Computed values

r²SCAN predicts that the (310) face of InGa2N3 (indium gallium nitride) in Cmc2_1 has a surface energy σ of 1.69 J/m2.
r²SCAN gives the (110) face of Mg4MnTaN6 (magnesium manganese tantalum nitride) in Cm (remark: may be polar) a surface energy σ of 1.81 J/m2.
r²SCAN predicts that X2 phase Y2SiO5(20-1) has a surface energy σ of 1.10 J/m2.
r²SCAN gives SrLa7GaAl7O24(2-1-13) in R3 a surface energy σ of 1.49 J/m2.
r²SCAN predicts that the (100) surface of LiThCu4 in Cmmm (remark: perhaps lowered by a distortion) has a surface energy σ of 1.30 J/m2.
r²SCAN predicts that the (100) face of Mg22SnTe24 (magnesium tin telluride) in Amm2 has a surface energy σ of 0.34 J/m2.
r²SCAN gives the (110) surface of 3C-SiC in F-43m a surface energy σ of 3.20 J/m2. In experiments on SiC (phase not stated), the mean surface energy is 2.8 J/m² (ceramic).
r²SCAN gives the (100) face of V3Ni2Si (vanadium nickel silicide) in Fd-3m a surface energy σ of 2.44 J/m2.
r²SCAN gives the (10-13) face of TbNiP (terbium nickel phosphide) in P6_3/mmc (no spin) a surface energy σ of 1.62 J/m2.
r²SCAN+rVV10 predicts that Mg3GeTe(0001) in R-3m has a surface energy σ of 0.11 J/m2.
LDA gives Ti4C3N(01-18) in R-3m a surface energy σ of 1.90 J/m2.
r²SCAN predicts that the (001) face of BaHf6N9 (barium hafnium nitride) in P2/m (remark: perhaps lowered by a distortion) has a surface energy σ of 0.86 J/m2.